Simulation summary

- LaAs2 (space group P2_1/c, monoclinic), self-trapped hole (STH): r2SCAN+rVV10 (remark: no self-trapped carrier was found) polaron stabilization energy 0.00 eV
- Cu7Si (space group Fm-3m, cubic), (100) facet, Cu3Si termination above 4 Cu: r²SCAN electron work function 4.54 eV
- monoclinic HfO2 (space group P2_1/c, monoclinic), lanthanum-on-hafnium substitution complexed with an indium-on-hafnium substitution: PBE0 binding energy Eb for (In_Hf-La_Hf) (q = -2) from In_Hf (q = -1) + La_Hf (q = -1) (positive = bound) -0.09 eV
- BaIrSbO6 (space group P312, trigonal), (10-10) facet, a half layer of BaO2 termination above Sb, from the bulk band edges: r²SCAN E_vac − E_CBM 4.30 eV
- Nb21S8 (space group I4/m, tetragonal), (100) facet, Nb termination above S: r²SCAN mean of the two principal surface stresses (tension positive) 1.1 N/m
- Sr6CaZr(BO3)6 (space group R-3, rhombohedral), missing oxygen atom, crystallographic site 18f, atomic coordinates (0.01, 0.26, 0.19): r2SCAN with HSE06 band edges emission linewidth at room temperature for hole capture by the 0 charge state 0.87 eV
- CrB-type SrSi (space group Cmcm, orthorhombic), neutral missing strontium atom, Sr-rich limit: r²SCAN ΔEf without atomic relaxation 2.26 eV
- Sr2GaGeN (space group P21/m), Li on Sr's site, site 2e at 0.2 0.25 0.97: DD-RSH-CAM (0/1-) level relative to the valence band maximum 0.00 eV, (0/1-) level's depth below the conduction band minimum 0.51 eV
- CrTiV2O10 (space group P-4m2): r2SCAN+rVV10 shortest V–O distance 1.59 angstrom, shortest Cr–O distance 1.64 angstrom, shortest Ti–O distance 1.82 angstrom
- YNiSb (space group F-43m), (110) surface, ending in YNiSb over YNiSb, from the bulk band edges: HSE06 E_vac − E_CBM 3.23 eV
- Lu2Ge2O7 (space group P-1, triclinic), nitrogen-on-oxygen substitution, 2i site at (0.04, 0.9, 0.64): r2SCAN with HSE06 band edges unpaired electron count at charge +3 0.00, unpaired electron count at charge +2 1, unpaired electron count at charge +1 0.00, unpaired electron count at charge 0 1, unpaired electron count at charge -1 0.00
- SrNiSi3 (space group I4mm, tetragonal), (100) facet, SrNiSi3 termination above SrNiSi3: r²SCAN electron work function 3.68 eV
- BiCu3S3 (space group P2_12_12_1, orthorhombic), (011) facet, S termination above Cu and S: r²SCAN calculated surface bandgap Eg 1.00 eV
- Ag2InGaSe4 (space group I-4, tetragonal), (101) facet, Ag termination above Se, from the bulk band edges: r2SCAN+rVV10 E_vac − E_CBM 4.93 eV
- BaGa2As2 (space group P2_1/c, monoclinic), sulfur-on-arsenic substitution, atomic position 4e: 0.29, 0.11, 0.97: r2SCAN+rVV10 with HSE06 band edges (remark: further charges may be stable) emission linewidth at room temperature for hole capture by the -1 charge state 0.46 eV
- NiTa2O6 (space group P42/mnm), (001) surface, ending in half a plane of NiO2 over TaO2: r2SCAN+U outward shift δz of outer Ni atoms with respect to mid-slab -0.22 angstrom, outward shift δz of outer O atoms with respect to mid-slab -0.15 angstrom